Simulation summary

compound  space group  case  functional  remark  result
BeSiAsP  I212121  C on P's site, in the growth that favours it most  r2SCAN with HSE06 band edges  -  formation energy ΔE_f with the Fermi level at the center of the bandgap 1.72 eV
cubic indium sesquioxide  -  C substituting for O paired with Hf substituting for In  hybrid DFT (HSE06)  the host may rearrange around C_O–Hf_In(+5); C_O–Hf_In(+5) may not be converged  metastable (+5/+6) charge transition level above the VBM 0.78 eV; metastable (+5/+6) charge transition level below the CBM 1.83 eV; metastable (+4/+5) charge transition level above the VBM 1.98 eV; metastable (+4/+5) charge transition level below the CBM 0.62 eV
paradamite (Zn₂AsO₅H)  -  neutral vacant Zn site, under Zn-rich conditions, 2i site with fractional coordinates 0.39, 0.75, 1.0  DFT (r2SCAN)  -  ΔE_f 6.38 eV
orthorhombic-I ZrO2  Pbca  Cl on O's site, site 8c at 0.13 0.71 0.37  r2SCAN with HSE06 band edges  further charges may be stable  luminescence band width at 300 K for capture of a hole by the defect with charge 0 0.57 eV
Cu₂AgPSe₄ (1 1 0) surface  I-42m  outermost layer Se, subsurface 2 Cu, from the bulk band edges  DFT (r2SCAN)  -  electron affinity 5.15 eV
ordered AgInSe₀.₅S₁.₅  C2  -  r2SCAN+rVV10  -  V/N 25.0 Å3/atom
theta-aluminium oxide  -  Ga substituting for Al paired with a H interstitial  DFT (r2SCAN)  -  binding energy of the complex (Ga(Al)× + Hᵢ• → (Ga(Al)–Hᵢ)•, positive = bound) 0.04 eV; binding energy of the complex (Ga(Al)× + Hᵢ′ → (Ga(Al)–Hᵢ)′, positive = bound) 0.07 eV
C40 VSi2  P6222  (0001) surface, ending in VSi2 over VSi2  DFT (r2SCAN)  -  surface energy σ 2.08 J m⁻²
post-perovskite magnesium metagermanate  -  Ge-on-Mg antisite  hybrid DFT (HSE06)  further charges may be stable  (0/+2) charge transition level above the VBM 2.86 eV; (0/+2) charge transition level below the CBM 1.87 eV
potassium hexafluoroaurate (01-12) surface  R-3m  outermost layer F, subsurface 2 F, from the bulk band edges  hybrid DFT (HSE06)  -  ionization potential (IP) 10.69 eV
ordered Cd₀.₂Zn₀.₈S  P3m1  H interstitial  r2SCAN with HSE06 band edges  -  (-1/+1) charge transition level above the VBM 1.58 eV; (-1/+1) charge transition level below the CBM 0.99 eV
CsK₂HoP₂O₈  P-3m1  H interstitial  r2SCAN with HSE06 band edges  4f levels left out  (-1/+1) charge transition level above the VBM 4.68 eV; (-1/+1) charge transition level below the CBM 2.12 eV
4H-SiC  P63mc  Sc on Si's site next to Ti on Si's site  DFT (r2SCAN)  at or just beyond a band edge in HSE06  (0/+1) charge transition level above the VBM -0.25 eV
Heusler AlZrCu₂  Fm-3m  neutral vacant Zr site, Zr-rich  DFT (r2SCAN)  -  ΔE_f 0.78 eV
alpha-germanium monosulfide  -  As substituting for Ge  hybrid DFT (HSE06)  -  (-1/+1) charge transition level above the VBM 1.12 eV; (-1/+1) charge transition level below the CBM 0.57 eV
tristrontium tungstate  P2₁/c  H interstitial  DD-RSH-CAM  further charges may be stable  (0/+1) charge transition level above the VBM 4.84 eV; (0/+1) charge transition level below the CBM 1.11 eV; (-1/0) charge transition level above the VBM 5.74 eV; (-1/0) charge transition level below the CBM 0.22 eV
hexagonal lanthanum(III) oxide  -  Y substituting for La paired with a vacant La site  hybrid DFT (HSE06)  the host may rearrange around Y_La–v_La(-1)  metastable (-2/-1) charge transition level above the VBM 2.29 eV; metastable (-2/-1) charge transition level below the CBM 3.02 eV
Cu2O  Pn-3m  Mg on Cu's site next to a vacancy of Cu  hybrid DFT (HSE06)  -  binding energy of the complex (Mg(Cu)• + Vac(Cu)′ → (Mg(Cu)–Vac(Cu))×, positive = bound) 2.27 eV
Cr₂Cs₃Cl₉ (10-10) surface  P6₃/mmc  outermost layer half a plane of Cs, subsurface Cl  r2SCAN+U+rVV10  -  surface energy σ 0.19 J m⁻²
Cu₂AgPS₄ (1 1 0) surface  Pmn2₁  outermost layer AgS, subsurface CuS  DFT (r2SCAN)  -  surface energy σ 0.23 J m⁻²
YTlTe₂ (10-14) surface  R-3m  outermost layer Te, subsurface TlY, from the bulk band edges  hybrid DFT (HSE06)  -  ionization potential (IP) 4.07 eV
ordered ZnGe₀.₅Si₀.₅As₂ (0 0 1) surface  I-4  outermost layer half a plane of ZnGe, subsurface 2 As, from the bulk band edges  DFT (r2SCAN)  -  electron affinity 3.51 eV
Ga2SnO4  Ama2  (010) surface, ending in half a plane of O over Sn  DFT (r2SCAN)  -  E − E_VBM of occupied surface states 0.37 eV; depth of empty surface states below the conduction band minimum 0.28 eV; isotropic part of the surface stress tensor (positive for tension) -0.5 N/m
NpOI (0 0 1) surface  P4/nmm  outermost layer I, subsurface Np, from the bulk band edges  r2SCAN+rVV10  -  electron affinity 3.14 eV
Ga₂SbSe₄  P4/nnc  P substituting for Se, growth conditions most conducive to defect formation  r2SCAN+rVV10 with HSE06 band edges  -  defect formation energy ΔH_D,q (q = -1, E_F = E_V) 1.70 eV
pretulite (scandium orthophosphate)  -  interstitial O, growth conditions most conducive to defect formation  r2SCAN with HSE06 band edges  further charges may be stable  defect formation energy ΔH_D,q (q = +2, E_F = E_V) 2.74 eV; defect formation energy ΔH_D,q (q = +1, E_F = E_V) 2.92 eV; defect formation energy ΔH_D,q (q = 0, E_F = E_V) 4.05 eV; defect formation energy ΔH_D,q (q = -1, E_F = E_V) 7.58 eV; defect formation energy ΔH_D,q (q = -2, E_F = E_V) 11.02 eV
Be₁₃Np (1 0 0) surface  Fm-3c  outermost layer Np, subsurface 2 Be and, on the other side, outermost layer 2 Be, subsurface 2 Be and 5 Be  DFT (r2SCAN)  -  average surface energy 2.32 J m⁻²; average tensile surface stress (τ_11 + τ_22)/2 1.8 N/m
RuTaAs  F-43m  vacant As site  hybrid DFT (HSE06)  -  (-3/-2) charge transition level above the VBM 1.16 eV; (-3/-2) charge transition level below the CBM 0.17 eV
garnet Y₃Al₅O₁₂  -  migration of the Ni interstitial, charge state +2, unpaired electrons: 2  hybrid DFT (HSE06)  this method missed its lab check  energy barrier for migration in three dimensions 0.86 eV
HfZn₂O₄ (2 0 -1) surface  C2/m  outermost layer O, subsurface Zn  DFT (r2SCAN)  -  shift of the outer O atoms toward the vacuum, relative to the slab midplane 0.13 Å
ordered In₀.₅Al₀.₅Sb (1 1 2) surface  P-4m2  outermost layer InAlSb₂, subsurface InAlSb₂, from the bulk band edges  r2SCAN+rVV10  -  electron affinity 3.84 eV
dipotassium monofluorophosphate (1 0 0) surface  Pnma  outermost layer K, subsurface F, from the bulk band edges  hybrid DFT (HSE06)  -  ionization potential (IP) 5.63 eV